compound & symmetry & case & functional & result & measured \\
\hline
KB$_4$N$_4$ & P-6m2, #187 & - & r2SCAN+rVV10 & crystal density 1.43 g/cm^3; energy relative to competing phases 54 meV per atom; E$_{coh}$ per atom 6.23 eV per atom; density of states at the Fermi level 0.10 per eV per atom & - \\
GdB3O6 & Ibam & - & DFT (r2SCAN) & crystal density 4.72 g/cm^3; energy relative to competing phases 6 meV per atom; E$_{coh}$ per atom 6.90 eV per atom & - \\
Cu$_7$AgP$_{16}$ (copper silver phosphide) & P1, #1 & - & DFT (r2SCAN) & crystal density 4.44 g/cm^3; energy relative to competing phases 13 meV per atom; E$_{coh}$ per atom 3.66 eV per atom & - \\
KBa3O2 & Pmmn & - & DFT (r2SCAN) & crystal density 2.83 g/cm^3; energy relative to competing phases 67 meV per atom; E$_{coh}$ per atom 3.89 eV per atom; density of states at the Fermi level 0.53 per eV per atom & - \\
SnO & P63mc & - & DFT (r2SCAN) & crystal density 5.15 g/cm^3; energy relative to competing phases 427 meV per atom; E$_{coh}$ per atom 4.03 eV per atom & SnO (P4/nmm): cohesive energy 833 kJ/mol (heats of formation); SnO (cubic or tetragonal): density 6.446 g/cm³ \\
Ge$_2$As$_2$S$_7$ & P-1, #2 & - & DFT (r2SCAN) & crystal density 2.77 g/cm^3; energy relative to competing phases 0 meV per atom; E$_{coh}$ per atom 3.40 eV per atom & - \\
MgScGaS4 & Pnma & no spin & DFT (r2SCAN) & crystal density 3.06 g/cm^3; E$_{coh}$ per atom 4.48 eV per atom & - \\
ZnBe$_2$Se$_3$ (zinc beryllium selenide) & I-4m2, #119 & - & r2SCAN+rVV10 & crystal density 4.72 g/cm^3; energy relative to competing phases 23 meV per atom; E$_{coh}$ per atom 3.81 eV per atom & - \\
Zn6Ge5SiAs12 & C2 & - & DFT (r2SCAN) & crystal density 5.21 g/cm^3; energy relative to competing phases 0 meV per atom; E$_{coh}$ per atom 3.04 eV per atom & - \\
alpha-carbon tetrafluoride & - & - & optB86b-vdW & crystal density 2.25 g/cm^3; energy relative to competing phases -1079 meV per atom & - \\
hexagonal C40 titanium disilicide & - & - & DFT (r2SCAN) & crystal density 4.12 g/cm^3; energy relative to competing phases 39 meV per atom; E$_{coh}$ per atom 5.17 eV per atom; density of states at the Fermi level 0.39 per eV per atom & TiSi2 (orthorhombic, Fddd): density 4 g/cm³ \\
LiPt3O6 & Cmmm & - & DFT (r2SCAN) & crystal density 10.16 g/cm^3; E$_{coh}$ per atom 4.43 eV per atom; density of states at the Fermi level 0.194 per eV per atom & - \\
Na8Pd4TeS7 & Pm & - & rev-vdW-DF2 & crystal density 3.84 g/cm^3; energy relative to competing phases 24 meV per atom & - \\
Zn2GeO4 & Pmn21 & - & DFT (r2SCAN) & crystal density 4.78 g/cm^3; E$_{coh}$ per atom 4.31 eV per atom & Zn2GeO4 (hexagonal, R-3): density 4.82 g/cm³ \\
BiSbC3H6Te2Cl2 & Pm & - & rev-vdW-DF2 & crystal density 4.22 g/cm^3; energy relative to competing phases 35 meV per atom & - \\
orthorhombic barium disilicate & - & - & r2SCAN+rVV10 & crystal density 3.83 g/cm^3; energy relative to competing phases -5 meV per atom; E$_{coh}$ per atom 6.48 eV per atom & density 3.7 g/cm³ (orthorhombic, 298 K) \\
lutetium monosulfide & P-6m2, #187 & - & DFT (r2SCAN) & crystal density 8.48 g/cm^3; energy relative to competing phases 72 meV per atom; E$_{coh}$ per atom 5.61 eV per atom; density of states at the Fermi level 0.25 per eV per atom & - \\
Mn$_2$PtO$_6$ (manganese platinum oxide) & P4$_2$/mnm, #136 & - & r2SCAN+U & crystal density 7.57 g/cm^3; energy relative to competing phases 6 meV per atom & - \\
calcium pyrovanadate & P-1, #2 & - & DFT (r2SCAN) & crystal density 3.38 g/cm^3; energy relative to competing phases -46 meV per atom; E$_{coh}$ per atom 6.05 eV per atom & - \\
intermetallic LiInSn$_2$ & P4/mmm, #123 & - & DFT (r2SCAN) & crystal density 6.20 g/cm^3; energy relative to competing phases 118 meV per atom; E$_{coh}$ per atom 2.73 eV per atom; density of states at the Fermi level 0.41 per eV per atom & - \\
SnMoO4 & C2/c & - & r2SCAN+U & crystal density 5.09 g/cm^3; energy relative to competing phases 250 meV per atom & - \\
CaCo$_2$GeO$_6$ & C2/m, #12 & - & DFT (r2SCAN) & crystal density 4.78 g/cm^3; energy relative to competing phases -12 meV per atom; E$_{coh}$ per atom 5.19 eV per atom & - \\
Li$_2$ZnTiO$_4$ (lithium zinc titanium oxide) & I-42m, #121 & - & r2SCAN+U & crystal density 3.59 g/cm^3; energy relative to competing phases 51 meV per atom & - \\
ThFe$_4$Sb$_{12}$ (thorium iron antimonide) & Im-3, #204 & - & DFT-PBEsol & crystal density 8.65 g/cm^3; energy relative to competing phases -55 meV per atom & - \\
Ta$_2$Nb$_2$V$_7$Ge (tantalum niobium vanadium germanide) & R-3m, #166 & - & DFT (r2SCAN) & crystal density 8.99 g/cm^3; energy relative to competing phases 32 meV per atom; E$_{coh}$ per atom 5.63 eV per atom; density of states at the Fermi level 1.05 per eV per atom & - \\
Na3IrB & P1 & - & DFT (r2SCAN) & crystal density 3.86 g/cm^3; energy relative to competing phases 112 meV per atom; E$_{coh}$ per atom 3.39 eV per atom; density of states at the Fermi level 0.34 per eV per atom & - \\
Li$_3$Ni$_7$TiO$_{11}$ (lithium nickel titanium oxide) & P1, #1 & - & DFT (r2SCAN) & crystal density 5.65 g/cm^3; energy relative to competing phases 21 meV per atom; E$_{coh}$ per atom 5.01 eV per atom & - \\
Cd(IO3)2 & P21/c & - & r2SCAN+rVV10 & crystal density 5.90 g/cm^3; E$_{coh}$ per atom 3.00 eV per atom & Cd(IO3)2 (phase not stated): density 6.43 g/cm³ (298 K) \\
Mg$_5$ZrTa$_2$N$_8$ (magnesium zirconium tantalum nitride) & C2/m, #12 & - & DFT (r2SCAN) & crystal density 6.69 g/cm^3; energy relative to competing phases 36 meV per atom; E$_{coh}$ per atom 5.64 eV per atom & - \\
Rb2NaBiF6 & P21/c & - & DFT (r2SCAN) & crystal density 4.75 g/cm^3; energy relative to competing phases 11 meV per atom; E$_{coh}$ per atom 3.85 eV per atom & - \\
SrPdO$_3$ (strontium palladium oxide) & Pnma, #62 & - & r2SCAN+rVV10 & crystal density 6.56 g/cm^3; energy relative to competing phases 28 meV per atom; E$_{coh}$ per atom 4.62 eV per atom & - \\
Sc3N2 & P-3m1 & - & r2SCAN+D4 & crystal density 3.86 g/cm^3; energy relative to competing phases 18 meV per atom; density of states at the Fermi level 0.32 per eV per atom & - \\